Computed values

compound; space group; system; theory; result; experiment
KCdP; P63/mmc; -; LDA; lowest zone-centre optic mode frequency (negative when imaginary) 50.98 cm⁻¹; -
Ge3S5Se; Cm; -; PET-MAD-S 1.6+D3(BJ) (machine-learned potential); lowest zone-centre optic mode frequency (negative when imaginary) 76.27 cm⁻¹; -
InHgBi2As2; Pm; -; PET-OMat-S (machine-learned potential); lowest zone-centre optic mode frequency (negative when imaginary) 22.03 cm⁻¹; -
ordered Hg0.75Cd0.25Se0.5Te0.5; R3m; -; LDA; lowest zone-centre optic mode frequency (negative when imaginary) 16.98 cm⁻¹; -
CdHOBr; P63mc; -; r2SCAN; "lowest zone-centre optic mode frequency (negative when imaginary) 31.29 cm⁻¹; direction-averaged optical dielectric constant 3.784; directionally averaged long-wavelength refractive index 1.945; birefringence (ne − no) -0.076"; -
PbSnBa2O6; C2/m; -1% [100] uniaxial strain; r2SCAN; lowest zone-centre optic mode frequency (negative when imaginary) 47.45 cm⁻¹; -
ZnY3Mg2; P-3m1; -; PBEsol; "lowest zone-centre optic mode frequency (negative when imaginary) 71.91 cm⁻¹; phonon-limited in-plane resistivity ρab at 300 K 68.69 micro-ohm cm; phonon-limited resistivity along the c axis at 300 K 94.04 micro-ohm cm; electron-phonon coupling constant λ 0.532; electronic MFP λe (T = 300 K) 2.158 nm"; -
cubic Mg2Si; -; (110) biaxial strain, ε = -1.5%; r2SCAN; lowest zone-centre optic mode frequency (negative when imaginary) 267.2 cm⁻¹; -
BiLa2O2; I4/mmm; (001)-plane biaxial strain: +1.6%, cell clamped out of plane; PBEsol; lowest zone-centre optic mode frequency (negative when imaginary) 55.48 cm⁻¹; -
Ta2O5; Pmmn; -; r2SCAN; "lowest zone-centre optic mode frequency (negative when imaginary) 26.93 cm⁻¹; average κL at 300 K 12.66 W m-1 K-1; isotropic average of the lattice thermal conductivity tensor at 300 K in the absence of isotopic disorder 12.66 W m-1 K-1"; Ta2O5 (phase not stated): thermal conductivity = 0.12 W/(m K) (cross-plane, 0.5-2.0 um sputtered film on silicon)
GaPtHf; P6_3/mmc; -; BEEF-vdW; lowest zone-centre optic mode frequency (negative when imaginary) 51.42 cm⁻¹; -
CdAg2S4; I4_1/a; -; PBEsol; lowest zone-centre optic mode frequency (negative when imaginary) 44.58 cm⁻¹; -